First-principles data

| compound | space group | theory | remark | mixing energy relative to Cr$_2$B and V$_2$B in the I4/mcm structure [meV per atom] |
|---|---|---|---|---|
| VCr$_3$B$_2$ | Fmm2 | PET-OMat-S (machine-learned potential) | doubtful: the cell and its end members may not have kept one structure | -7.991 |